Ru4Al3B2 (space group P4/mmm) / DFT (r2SCAN) / vibrational Helmholtz energy A_vib at 50 K 57 meV per atom / vibrational Helmholtz energy A_vib at 100 K 55 meV per atom / vibrational Helmholtz energy A_vib at 200 K 46 meV per atom / vibrational Helmholtz energy A_vib at 298 K 29 meV per atom / vibrational Helmholtz energy A_vib at 600 K -62 meV per atom / vibrational Helmholtz energy A_vib at 1000 K -240 meV per atom
cubic SrMnO₃ / r²SCAN+U / vibrational Helmholtz energy A_vib at 50 K 61 meV per atom / vibrational Helmholtz energy A_vib at 100 K 59 meV per atom / vibrational Helmholtz energy A_vib at 200 K 51 meV per atom / vibrational Helmholtz energy A_vib at 298 K 34 meV per atom / vibrational Helmholtz energy A_vib at 600 K -55 meV per atom / vibrational Helmholtz energy A_vib at 1000 K -230 meV per atom
LiI (space group Fm3̄m) / r²SCAN+rVV10 / vibrational Helmholtz energy A_vib at 50 K 22 meV per atom / vibrational Helmholtz energy A_vib at 100 K 16 meV per atom / vibrational Helmholtz energy A_vib at 200 K -11 meV per atom / vibrational Helmholtz energy A_vib at 298 K -49 meV per atom / vibrational Helmholtz energy A_vib at 600 K -210 meV per atom / vibrational Helmholtz energy A_vib at 1000 K -483 meV per atom
CuHgInTe₃ (space group Cm) / r²SCAN+rVV10 / vibrational Helmholtz energy A_vib at 50 K 17 meV per atom / vibrational Helmholtz energy A_vib at 100 K 9 meV per atom / vibrational Helmholtz energy A_vib at 200 K -23 meV per atom / vibrational Helmholtz energy A_vib at 298 K -66 meV per atom / vibrational Helmholtz energy A_vib at 600 K -242 meV per atom / vibrational Helmholtz energy A_vib at 1000 K -537 meV per atom
Ca₂MgAs₂ (space group Cmc2₁) / r²SCAN+rVV10 / vibrational Helmholtz energy A_vib at 50 K 32 meV per atom / vibrational Helmholtz energy A_vib at 100 K 29 meV per atom / vibrational Helmholtz energy A_vib at 200 K 11 meV per atom / vibrational Helmholtz energy A_vib at 298 K -18 meV per atom / vibrational Helmholtz energy A_vib at 600 K -149 meV per atom / vibrational Helmholtz energy A_vib at 1000 K -381 meV per atom
Ca₂ZnAsN (space group P2₁/m) / DFT (r2SCAN) / vibrational Helmholtz energy A_vib at 50 K 41 meV per atom / vibrational Helmholtz energy A_vib at 100 K 38 meV per atom / vibrational Helmholtz energy A_vib at 200 K 23 meV per atom / vibrational Helmholtz energy A_vib at 298 K -3 meV per atom / vibrational Helmholtz energy A_vib at 600 K -121 meV per atom / vibrational Helmholtz energy A_vib at 1000 K -336 meV per atom
Pb₂Te₃ (space group C2/c) / r²SCAN+rVV10 / vibrational Helmholtz energy A_vib at 50 K 10 meV per atom / vibrational Helmholtz energy A_vib at 100 K -2 meV per atom / vibrational Helmholtz energy A_vib at 200 K -42 meV per atom / vibrational Helmholtz energy A_vib at 298 K -94 meV per atom / vibrational Helmholtz energy A_vib at 600 K -298 meV per atom / vibrational Helmholtz energy A_vib at 1000 K -629 meV per atom
double perovskite LiLa₂ReO₆ / DFT (r2SCAN) / vibrational Helmholtz energy A_vib at 50 K 58 meV per atom / vibrational Helmholtz energy A_vib at 100 K 56 meV per atom / vibrational Helmholtz energy A_vib at 200 K 45 meV per atom / vibrational Helmholtz energy A_vib at 298 K 25 meV per atom / vibrational Helmholtz energy A_vib at 600 K -72 meV per atom / vibrational Helmholtz energy A_vib at 1000 K -256 meV per atom
Cs₂NaCoF₆ (space group C2/m) / r²SCAN+U / vibrational Helmholtz energy A_vib at 50 K 38 meV per atom / vibrational Helmholtz energy A_vib at 100 K 34 meV per atom / vibrational Helmholtz energy A_vib at 200 K 16 meV per atom / vibrational Helmholtz energy A_vib at 298 K -12 meV per atom / vibrational Helmholtz energy A_vib at 600 K -139 meV per atom / vibrational Helmholtz energy A_vib at 1000 K -367 meV per atom
Dy4B6O15 (space group C2/c) / DFT (r2SCAN) / vibrational Helmholtz energy A_vib at 50 K 103 meV per atom / vibrational Helmholtz energy A_vib at 100 K 102 meV per atom / vibrational Helmholtz energy A_vib at 200 K 96 meV per atom / vibrational Helmholtz energy A_vib at 298 K 84 meV per atom / vibrational Helmholtz energy A_vib at 600 K 21 meV per atom / vibrational Helmholtz energy A_vib at 1000 K -113 meV per atom
Cu₂GaAlSe₄ (space group I4̄2m) / DFT (r2SCAN) / vibrational Helmholtz energy A_vib at 50 K 31 meV per atom / vibrational Helmholtz energy A_vib at 100 K 27 meV per atom / vibrational Helmholtz energy A_vib at 200 K 7 meV per atom / vibrational Helmholtz energy A_vib at 298 K -24 meV per atom / vibrational Helmholtz energy A_vib at 600 K -162 meV per atom / vibrational Helmholtz energy A_vib at 1000 K -403 meV per atom
LiCaN (space group Pnma) / DFT (r2SCAN) / vibrational Helmholtz energy A_vib at 50 K 63 meV per atom / vibrational Helmholtz energy A_vib at 100 K 62 meV per atom / vibrational Helmholtz energy A_vib at 200 K 55 meV per atom / vibrational Helmholtz energy A_vib at 298 K 40 meV per atom / vibrational Helmholtz energy A_vib at 600 K -43 meV per atom / vibrational Helmholtz energy A_vib at 1000 K -209 meV per atom
NdOCl (space group P4/nmm) / DFT (r2SCAN) / vibrational Helmholtz energy A_vib at 50 K 44 meV per atom / vibrational Helmholtz energy A_vib at 100 K 41 meV per atom / vibrational Helmholtz energy A_vib at 200 K 26 meV per atom / vibrational Helmholtz energy A_vib at 298 K 2 meV per atom / vibrational Helmholtz energy A_vib at 600 K -113 meV per atom / vibrational Helmholtz energy A_vib at 1000 K -323 meV per atom
Y3MnAlS7 (space group P63) / DFT (r2SCAN) / vibrational Helmholtz energy A_vib at 50 K 39 meV per atom / vibrational Helmholtz energy A_vib at 100 K 37 meV per atom / vibrational Helmholtz energy A_vib at 200 K 22 meV per atom / vibrational Helmholtz energy A_vib at 298 K -3 meV per atom / vibrational Helmholtz energy A_vib at 600 K -121 meV per atom / vibrational Helmholtz energy A_vib at 1000 K -337 meV per atom
AgZnF₃ (space group R3̄) / DFT (r2SCAN) / vibrational Helmholtz energy A_vib at 50 K 38 meV per atom / vibrational Helmholtz energy A_vib at 100 K 34 meV per atom / vibrational Helmholtz energy A_vib at 200 K 16 meV per atom / vibrational Helmholtz energy A_vib at 298 K -13 meV per atom / vibrational Helmholtz energy A_vib at 600 K -141 meV per atom / vibrational Helmholtz energy A_vib at 1000 K -369 meV per atom
Gd₂HfO₅ (space group Pnma) / DFT (r2SCAN) / vibrational Helmholtz energy A_vib at 50 K 58 meV per atom / vibrational Helmholtz energy A_vib at 100 K 56 meV per atom / vibrational Helmholtz energy A_vib at 200 K 45 meV per atom / vibrational Helmholtz energy A_vib at 298 K 26 meV per atom / vibrational Helmholtz energy A_vib at 600 K -71 meV per atom / vibrational Helmholtz energy A_vib at 1000 K -256 meV per atom
ZnScCrS₄ (space group Imma) / DFT (r2SCAN) / vibrational Helmholtz energy A_vib at 50 K 43 meV per atom / vibrational Helmholtz energy A_vib at 100 K 41 meV per atom / vibrational Helmholtz energy A_vib at 200 K 28 meV per atom / vibrational Helmholtz energy A_vib at 298 K 6 meV per atom / vibrational Helmholtz energy A_vib at 600 K -103 meV per atom / vibrational Helmholtz energy A_vib at 1000 K -307 meV per atom
RbCuO (space group I4/mmm) / DFT (r2SCAN) / vibrational Helmholtz energy A_vib at 50 K 40 meV per atom / vibrational Helmholtz energy A_vib at 100 K 35 meV per atom / vibrational Helmholtz energy A_vib at 200 K 13 meV per atom / vibrational Helmholtz energy A_vib at 298 K -18 meV per atom / vibrational Helmholtz energy A_vib at 600 K -153 meV per atom / vibrational Helmholtz energy A_vib at 1000 K -391 meV per atom
PdInF₆ (space group P1̄) / DFT (r2SCAN) / vibrational Helmholtz energy A_vib at 50 K 50 meV per atom / vibrational Helmholtz energy A_vib at 100 K 47 meV per atom / vibrational Helmholtz energy A_vib at 200 K 34 meV per atom / vibrational Helmholtz energy A_vib at 298 K 12 meV per atom / vibrational Helmholtz energy A_vib at 600 K -95 meV per atom / vibrational Helmholtz energy A_vib at 1000 K -294 meV per atom
Ho(SeO3)Cl (space group Pnma) / DFT (r2SCAN) / vibrational Helmholtz energy A_vib at 50 K 56 meV per atom / vibrational Helmholtz energy A_vib at 100 K 53 meV per atom / vibrational Helmholtz energy A_vib at 200 K 38 meV per atom / vibrational Helmholtz energy A_vib at 298 K 15 meV per atom / vibrational Helmholtz energy A_vib at 600 K -95 meV per atom / vibrational Helmholtz energy A_vib at 1000 K -296 meV per atom
ZnMnF₆ (space group R3̄) / r²SCAN+U / vibrational Helmholtz energy A_vib at 50 K 58 meV per atom / vibrational Helmholtz energy A_vib at 100 K 57 meV per atom / vibrational Helmholtz energy A_vib at 200 K 46 meV per atom / vibrational Helmholtz energy A_vib at 298 K 28 meV per atom / vibrational Helmholtz energy A_vib at 600 K -67 meV per atom / vibrational Helmholtz energy A_vib at 1000 K -249 meV per atom
α-Cr₂O₃ / r²SCAN+U / vibrational Helmholtz energy A_vib at 50 K 79 meV per atom / vibrational Helmholtz energy A_vib at 100 K 79 meV per atom / vibrational Helmholtz energy A_vib at 200 K 74 meV per atom / vibrational Helmholtz energy A_vib at 298 K 64 meV per atom / vibrational Helmholtz energy A_vib at 600 K -2 meV per atom / vibrational Helmholtz energy A_vib at 1000 K -143 meV per atom
SrFeTeO₆ (space group C2) / r²SCAN+U / vibrational Helmholtz energy A_vib at 50 K 68 meV per atom / vibrational Helmholtz energy A_vib at 100 K 66 meV per atom / vibrational Helmholtz energy A_vib at 200 K 57 meV per atom / vibrational Helmholtz energy A_vib at 298 K 40 meV per atom / vibrational Helmholtz energy A_vib at 600 K -46 meV per atom / vibrational Helmholtz energy A_vib at 1000 K -215 meV per atom
Ba3Pt4Al4 (space group Cmcm) / DFT (r2SCAN) / vibrational Helmholtz energy A_vib at 50 K 25 meV per atom / vibrational Helmholtz energy A_vib at 100 K 18 meV per atom / vibrational Helmholtz energy A_vib at 200 K -8 meV per atom / vibrational Helmholtz energy A_vib at 298 K -46 meV per atom / vibrational Helmholtz energy A_vib at 600 K -204 meV per atom / vibrational Helmholtz energy A_vib at 1000 K -474 meV per atom
Pr₂SnS₅ (space group Pbam) / DFT (r2SCAN) / vibrational Helmholtz energy A_vib at 50 K 34 meV per atom / vibrational Helmholtz energy A_vib at 100 K 31 meV per atom / vibrational Helmholtz energy A_vib at 200 K 13 meV per atom / vibrational Helmholtz energy A_vib at 298 K -15 meV per atom / vibrational Helmholtz energy A_vib at 600 K -144 meV per atom / vibrational Helmholtz energy A_vib at 1000 K -373 meV per atom
Cs₂Li₁₄Pb₃O₁₄ (space group Immm) / DFT (r2SCAN) / vibrational Helmholtz energy A_vib at 50 K 66 meV per atom / vibrational Helmholtz energy A_vib at 100 K 64 meV per atom / vibrational Helmholtz energy A_vib at 200 K 56 meV per atom / vibrational Helmholtz energy A_vib at 298 K 40 meV per atom / vibrational Helmholtz energy A_vib at 600 K -44 meV per atom / vibrational Helmholtz energy A_vib at 1000 K -211 meV per atom
chalcopyrite BeSnAs₂ / DFT (r2SCAN) / vibrational Helmholtz energy A_vib at 50 K 44 meV per atom / vibrational Helmholtz energy A_vib at 100 K 40 meV per atom / vibrational Helmholtz energy A_vib at 200 K 25 meV per atom / vibrational Helmholtz energy A_vib at 298 K -1 meV per atom / vibrational Helmholtz energy A_vib at 600 K -119 meV per atom / vibrational Helmholtz energy A_vib at 1000 K -333 meV per atom
TlErS₂ (space group R3̄m) / r²SCAN+rVV10 / vibrational Helmholtz energy A_vib at 50 K 26 meV per atom / vibrational Helmholtz energy A_vib at 100 K 19 meV per atom / vibrational Helmholtz energy A_vib at 200 K -6 meV per atom / vibrational Helmholtz energy A_vib at 298 K -42 meV per atom / vibrational Helmholtz energy A_vib at 600 K -197 meV per atom / vibrational Helmholtz energy A_vib at 1000 K -461 meV per atom
Ba₂GaBiO (space group P2₁/m) / r²SCAN+rVV10 / vibrational Helmholtz energy A_vib at 50 K 24 meV per atom / vibrational Helmholtz energy A_vib at 100 K 17 meV per atom / vibrational Helmholtz energy A_vib at 200 K -10 meV per atom / vibrational Helmholtz energy A_vib at 298 K -48 meV per atom / vibrational Helmholtz energy A_vib at 600 K -209 meV per atom / vibrational Helmholtz energy A_vib at 1000 K -482 meV per atom
B2 ErZn / DFT (r2SCAN) / vibrational Helmholtz energy A_vib at 50 K 17 meV per atom / vibrational Helmholtz energy A_vib at 100 K 10 meV per atom / vibrational Helmholtz energy A_vib at 200 K -19 meV per atom / vibrational Helmholtz energy A_vib at 298 K -60 meV per atom / vibrational Helmholtz energy A_vib at 600 K -230 meV per atom / vibrational Helmholtz energy A_vib at 1000 K -516 meV per atom
RhSbTe (space group P2₁3) / DFT (r2SCAN) / vibrational Helmholtz energy A_vib at 50 K 29 meV per atom / vibrational Helmholtz energy A_vib at 100 K 25 meV per atom / vibrational Helmholtz energy A_vib at 200 K 6 meV per atom / vibrational Helmholtz energy A_vib at 298 K -24 meV per atom / vibrational Helmholtz energy A_vib at 600 K -160 meV per atom / vibrational Helmholtz energy A_vib at 1000 K -400 meV per atom
plumboselite (Pb₃O₂(SeO₃)) (space group Cmc2₁) / r²SCAN+rVV10 / vibrational Helmholtz energy A_vib at 50 K 49 meV per atom / vibrational Helmholtz energy A_vib at 100 K 44 meV per atom / vibrational Helmholtz energy A_vib at 200 K 26 meV per atom / vibrational Helmholtz energy A_vib at 298 K -1 meV per atom / vibrational Helmholtz energy A_vib at 600 K -124 meV per atom / vibrational Helmholtz energy A_vib at 1000 K -343 meV per atom